Calculated properties

## AlNH2 [P3m1]
HSE06 results
calculated smallest direct band-gap energy E_g,dir: 6.37 eV

## NiCoO2 [R-3m]
HSE06 results
calculated bandgap: 3.60 eV